CdO (cadmium monoxide), (110)-cut slab, ≈9 Å thick, Cd → Mg substitution at the outermost Cd sites
functional: GGA-PBEsol
CBM depth below vacuum: 4.45 eV

rhombohedral ZrRuN$_2$(11$\bar{2}$0) slab in R$\bar{3}$m, film thickness 10.0 Å
functional: PBE+rVV10L
vacuum work function: 4.13 eV

trigonal TiNb$_3$C$_2$N$_2$ in P3m1, Hf replacing Nb (Hf$_{\mathrm{Nb}}$) (site 5 of 6), Hf doping level: 16.7%
functional: r²SCAN
density of states within about 0.4 eV of the Fermi energy: 0.496 states/eV per atom

orthorhombic Si$_2$N$_2$O (disilicon dinitride oxide) in Cmc2$_1$, (010)-oriented surface, film thickness 11.0 Å
functional: PET-OMat-S (machine-learned potential)
surface formation energy: 2.05 J m⁻²

ScInSiGeO7 in P1
functional: LDA
theoretical energy gap: 3.00 eV

TaNbN2 in P-6m2, (11-20) surface, 5.9 Å film
functional: GGA-PBE
vacuum work function: 4.21 eV

WTi3C4 in R-3m, V substituting for Ti (site 1 of 2), 8.33% V
functional: GGA-PBEsol
a: 3.033 Å
cell parameter along the c axis: 29.85 Å
average distance from the dopant site to its 6 nearest neighbors: 2.115 Å
per-atom volume change ΔV/V$_0$: -0.713 %

monoclinic ZnWO$_4$ (zinc tungsten oxide) in C2/c, 2D form, 1 monolayer
functional: r2SCAN+rVV10
VBM depth below vacuum: 7.94 eV

monoclinic GeSi$_2$N$_4$ in Cc, neutral Si antisite on the Ge site (Si$_{\mathrm{Ge}}$), 28-atom supercell
functional: HSE06@PBE
theoretical widest band gap in the vicinity of the Fermi level: 4.984 eV
theoretical electronic gap between occupied and empty levels: 4.984 eV

monoclinic VSnS$_4$ in P2/m, 2D form, 2-layer slab
functional: PBE+D3(BJ)
vacuum work function: 5.96 eV

Pb (elemental lead), (0001)-cut slab, ≈15 Å thick, Pb → Ge substitution at the outermost Pb sites
functional: GGA-PBE
density of states within about 0.2 eV of the Fermi energy: 0.577 states/eV per atom

NaCdSb in Pnma, (010) surface, 9.4 Å film
functional: LDA
VBM depth below vacuum: 3.99 eV

hexagonal MoP (molybdenum monophosphide) in P$\bar{6}$m2, (11$\bar{2}$0)-oriented surface, film thickness 6.4 Å
functional: r²SCAN
surface formation energy: 2.49 J m⁻²

orthorhombic ordered WSi$_{1.5}$Ge$_{0.5}$(010) slab in Amm2, film thickness 6.9 Å
functional: GGA-PBEsol
vacuum work function: 4.41 eV

rhombohedral MoPBr in R3m
functional: PBE+D3(BJ)
density of states within about 0.2 eV of the Fermi energy: 0.178 states/eV per atom
average band velocity magnitude at E$_F$: 3.172 10⁵ m/s

orthorhombic ordered Zr$_{0.25}$Ti$_{0.75}$N in Cmmm
functional: r²SCAN
theoretical energy gap: 0.00 eV

chalcostibite copper antimony disulphide(100) slab, film thickness 9.0 Å
functional: r2SCAN+rVV10
surface formation energy: 0.61 J m⁻²

trigonal SnGe$_2$(10$\bar{1}$1) slab in P$\bar{3}$m1, slab thickness 3.5 Å, H-passivated
functional: GGA-PBE
nucleus-to-nucleus film thickness excluding hydrogen atoms: 0.935 Å
d$_{min}$ (non-H atoms only): 2.484 Å

IrCuAl2 in Cmme, (110) surface, 10.8 Å film
functional: r2SCAN+SOC
theoretical energy gap: 0.00 eV

tetragonal ordered Mg$_{0.2}$Cd$_{0.8}$Ag in P4/mmm, Pd replacing Ag (Pd$_{\mathrm{Ag}}$) (site 2 of 3), Pd doping level: 10%
functional: GGA-PBEsol
a: 3.307 Å
cell parameter along the c axis: 16.34 Å
average distance from the dopant site to its 14 nearest neighbors: 3.023 Å
per-atom volume change ΔV/V$_0$: -0.956 %

tetragonal GeC$_3$ in P$\bar{4}$m2
functional: PET-OMat-S (machine-learned potential)
Voigt–Reuss–Hill shear modulus: 207.1 GPa
modulus of elasticity (Hill average): 485.9 GPa
Poisson's ratio ν$_H$ in the Hill approximation: 0.173
polycrystalline longitudinal sound velocity: 10.06 km s⁻¹
S-wave velocity of the polycrystalline material: 6.329 km s⁻¹
Θ$_D$ (elastic): 1008 K

rhombohedral Fe$_3$Ni$_2$(0001) slab in R$\bar{3}$m, film thickness 12.1 Å
functional: GGA-PBEsol
surface formation energy: 2.60 J m⁻²

CrPI in R3m, sheet, 1 layer
functional: rev-vdW-DF2
density of states within about 0.2 eV of the Fermi energy: 0.646 states/eV per atom
spin polarization ratio near the Fermi energy: 99.17 %
maximum local spin moment: 2.298 μB

ScCd3 in P63/mmc
functional: r²SCAN
density of states within about 0.2 eV of the Fermi energy: 0.554 states/eV per atom

cubic silicon diarsenide, Se replacing As (Se$_{\mathrm{As}}$), substituted fraction x = 1/16
functional: r²SCAN
density of states within about 0.4 eV of the Fermi energy: 0.165 states/eV per atom

monoclinic ordered Sn$_{0.125}$Ge$_{0.875}$Se in Cm
functional: r2SCAN+rVV10
a: 9.089 Å
lattice constant b: 7.682 Å
cell parameter along the c axis: 11.04 Å

trigonal ordered Sn$_{0.125}$Ge$_{0.875}$ in P3m1, neutral vacancy on the Ge sublattice (V$_{\mathrm{Ge}}$) (site 1 of 7), Sn-rich environment, 32 atoms per supercell
functional: GGA-PBE
remark: doubtful: it includes the strain energy of another functional's geometry
ΔE$_f$: 1.59 eV

rhombohedral NiFe in R$\bar{3}$m
functional: GGA-PBEsol
density of states within about 0.4 eV of the Fermi energy: 1.088 states/eV per atom
spin polarization ratio near the Fermi energy: -35.90 %
maximum local spin moment: 2.415 μB
experimental value: Fe0.5Ni0.5 (alloy, Fm-3m): ordered moment 2.54 μB (single crystal, for Fe, 300 K, disordered, neutron scattering)

spinel magnesium gallium oxide, neutral vacancy on the Mg sublattice (V$_{\mathrm{Mg}}$), 28-atom supercell
functional: LDA
net spin magnetization integrated over the cell: 2 μB
maximum local spin moment: 0.497 μB

monoclinic BaSeS(010) slab in Cc, film thickness 9.6 Å
functional: HSE06@PBE
VBM depth below vacuum: 4.94 eV

orthorhombic magnesium germanium nitride in Pna2$_1$
functional: GGA-PBE
average volume per atom: 12.1 Å3/atom

BeZnSnGeP4 in I-4, (100) surface, 5.4 Å film
functional: r²SCAN
remark: doubtful
vacuum work function: 4.88 eV